{"formula": "beta-Si3N4", "case": "substitutional S on the N site (S_N), charge -2, spin 1/2, on the N site with 3 Si at a mean 1.74 Å, about C1 symmetry, nucleus: Si with 4 N at 1.69 to 1.75 Å, 5.46 Å from the atom with the most spin", "xc": "r²SCAN on HSE06 geometries", "remark": "this charge is never the stable one; the isotropic part lacks core polarization", "²⁹Si Fermi contact term [MHz]": -20.1, "anisotropic HF interaction constant b for ²⁹Si (defined by A∥ = a + 2b) [MHz]": -1.13}